We ran r2SCAN+rVV10 on the reaction Te-O + H2O → Te-OH + H-O of one molecule with one Te-O bond in amorphous TeO2 (at one 2.11 Å bond picked for a low transition state, with the attacked Te bonded to 4 O, and the leaving O to 2 Te at an angle of 125° to the bond, in the product) (remark: a learned potential made the glass; other bonds change too) and found that its Bader charge on the attacked Te atom is 2.32 e, its AIM charge on the departing oxygen atom is -1.25 e, its net Bader charge on the reacting molecule's O is -1.27 e and its Bader charge on the transferred H atom is 0.66 e.